Within r²SCAN, HfRh4In3 (I4/mmm) is found to have an E_f of -0.71 eV atom⁻¹.
orthorhombic ScNbO3 (Pbca) was studied in r²SCAN, where its E_f equals -3.19 eV atom⁻¹.
Within r²SCAN, tetragonal Ta6GeBi (I4/mmm) is found to have an E_f of -0.10 eV atom⁻¹.
Within r²SCAN+U+rVV10, monoclinic LaVF7 (P2_1) is found to have an E_f of -3.66 eV atom⁻¹.
tetragonal Lu2Zn2O5 (I4_1/a) was studied in r²SCAN, where its E_f equals -2.80 eV atom⁻¹.
Within HSE06, trigonal In5Al7O18 (P-31m) is found to have an E_f of -2.47 eV atom⁻¹.
tetragonal Mn2ZnAl (I4/mmm) was studied in r²SCAN, where its E_f equals -0.18 eV atom⁻¹.
cubic Mn2VGa (Fm-3m) was studied in r²SCAN, where its E_f equals -0.31 eV atom⁻¹.
Within r²SCAN, monoclinic InRuO3 (C2/c) is found to have an E_f of -1.28 eV atom⁻¹.
Within r²SCAN+rVV10, rhombohedral CrNb4S8 (R3m) is found to have an E_f of -1.30 eV atom⁻¹.
monoclinic Ag2TaNbTe5 (C2/m) was studied in r²SCAN+rVV10, where its E_f equals -0.30 eV atom⁻¹.
Within r²SCAN, triclinic Sr3O2(SO4) (P-1) is found to have an E_f of -2.56 eV atom⁻¹.
Within r²SCAN, orthorhombic CoNi2Ge2 (Pmn2_1) is found to have an E_f of -0.19 eV atom⁻¹.
Within r²SCAN+rVV10, triclinic MoS3 (P-1) is found to have an E_f of -0.46 eV atom⁻¹. As measured, MoS3 (phase not stated) has a formation enthalpy of -61.2 kcal/mol (298 K).
monoclinic Mn2Ni3Ga (C2/m) was studied in r²SCAN, where its E_f equals -0.34 eV atom⁻¹.
FrFe2Cl7 (P-1) was studied in r²SCAN+U, where its E_f equals -1.31 eV atom⁻¹.
Within r²SCAN, AcAlO3 (Pm-3m) is found to have an E_f of -3.61 eV atom⁻¹.
LiCd2AuS4 (Cmmm) was studied in r²SCAN, where its E_f equals -0.60 eV atom⁻¹.
CsV2CTe2 (P4/mmm) was studied in r²SCAN, where its E_f equals -0.58 eV atom⁻¹.
orthorhombic Y4O5 (Pbca) was studied in r²SCAN, where its E_f equals -3.53 eV atom⁻¹.
triclinic Be4Si3CN8 (P1) was studied in r²SCAN, where its E_f equals -1.11 eV atom⁻¹.
FeSnSe2O6 (P1) was studied in r²SCAN+U+rVV10, where its E_f equals -1.09 eV atom⁻¹.
Within r²SCAN+rVV10, GeSeS3 (I-42m) is found to have an E_f of -0.17 eV atom⁻¹.
Within r²SCAN+U+rVV10, orthorhombic BiV3O6 (P2_12_12_1) is found to have an E_f of -2.23 eV atom⁻¹.
Within r²SCAN, monoclinic SiO2 (C2/m) is found to have an E_f of -2.83 eV atom⁻¹. Experiment gives SiO2 (α-quartz, P3221) a formation enthalpy of -910.7 kJ/mol (298 K).
Within HSE06, monoclinic BaSrLa4Re8O24 (Pm) is found to have an E_f of -2.17 eV atom⁻¹.
Within r²SCAN+U, LaMnHfO5 (Pnma) is found to have an E_f of -3.21 eV atom⁻¹.
monoclinic Ni2Ge3O6(CO3)2 (C2/m) was studied in HSE06, where its E_f equals -1.45 eV atom⁻¹.
ScZrN (Imma) was studied in r²SCAN, where its E_f equals -1.38 eV atom⁻¹.
Within r²SCAN+rVV10, tetragonal NbCuSiSb (P4/nmm) is found to have an E_f of -0.13 eV atom⁻¹.
rhombohedral BaSnRuO5 (R3m) was studied in HSE06, where its E_f equals -1.75 eV atom⁻¹.
monoclinic BiIrO3 (P2_1/m) was studied in r²SCAN+rVV10, where its E_f equals -0.94 eV atom⁻¹.